Computed values

GeSiCSn [P3m1]
functional: optB88-vdW
remark: doubtful: it includes the strain energy of another functional's geometry
formation energy per atom: 0.43 eV per atom

defect chalcopyrite CdGa$_2$Te$_4$
functional: PBE
formation energy per atom: -0.38 eV per atom